Computed values

With r2SCAN, we obtain for an In atom (bonded to 6 O; to 5 O without the defect; 3.14 Å from the defect) at interstitial H (charge +1; as a hydroxyl; nearest metals In at 2.8 Å, Zn at 2.9 Å, In at 3.0 Å, Zn at 3.0 Å and In at 3.1 Å) in amorphous InGaZnO4 of low density (5.24 g/cm³) (remark: not checked against measurements; a learned potential made the glass; includes a lasting rearrangement of the glass; without the cell's charged background, about 0.2 eV higher per unit of positive charge; with the core hole its sign may differ) a ΔEB(In 1s, initial state) with respect to the pristine-film In average of -0.15 eV and an In 1s binding energy shift in the initial-state approximation, relative to the same atom without the defect of -0.17 eV.